{"compound": "alpha-Al2O3", "space_group": "R-3c", "system": "Li on Al's site, charge -2, no free-carrier scattering, averaged over directions", "method": "PBEsol (partly with r2SCAN force constants) + T-matrix and Boltzmann transport", "remark": "the same calculation in r2SCAN missed its lab check on dopants that give free carriers; the defect's scattering is probably a little low", "lattice thermal conductivity at 300 K (1e17 defects/cm³) [W/(m K)]": 36.5, "lattice thermal conductivity at 300 K (1e18 defects/cm³) [W/(m K)]": 36.4, "lattice thermal conductivity at 300 K (1e19 defects/cm³) [W/(m K)]": 36.0, "lattice thermal conductivity at 300 K (1e20 defects/cm³) [W/(m K)]": 32.6, "lattice thermal conductivity at 300 K (1e21 defects/cm³) [W/(m K)]": 22.0}
{"compound": "HF-mediated Si–O bond hydrolysis in SiF3–OSiH3 (SiO2 cluster model) in water", "system": "3 extra explicit H2O, [etchant] = 1 M, associative pathway", "method": "DLPNO-CCSD(T)/CBS//B3LYP-D4 plus ωB97M-V/SMD solvation", "remark": "this method missed its lab check; in ωB97M-V/SMD it lies below a neighboring minimum, so is no barrier from that side", "Gibbs energy of the third transition state relative to the separated reactants (2 H transfers, 25 °C) [kJ/mol]": 48.4}